rhombohedral HfSn₂S₆ (R3̄, no. 148), under 0.5 GPa pressure by r2SCAN+D3(BJ) → cell volume per atom 22.7 Å³/atom
monoclinic MoGeSi (C2/c, no. 15) by r²SCAN → cell volume per atom 14.2 Å³/atom
Ti2NbZn (I4/mmm) by r²SCAN → cell volume per atom 16.4 Å³/atom
hexagonal molybdenum dinitride (P6₃/mmc, no. 194), under 5 GPa pressure by PET-OMat-S (machine-learned potential) → cell volume per atom 9.4 Å³/atom
tetragonal Rb₅LiSOTe (P4mm, no. 99) by GGA-PBEsol → cell volume per atom 38.1 Å³/atom
cubic Au₂In (Fd3̄m, no. 227) by LDA → cell volume per atom 19.2 Å³/atom
monoclinic Rb₂BiSbO₄ (C2, no. 5), uniaxial strain ε = +3% along [100] by vdW-DF-cx (remark: doubtful: it relaxed to a cell whose proportions differ from the given one's by over 8%) → cell volume per atom 20.4 Å³/atom
orthorhombic Tl₃NbO₄ (Imm2, no. 44) by GGA-PBEsol → cell volume per atom 20.8 Å³/atom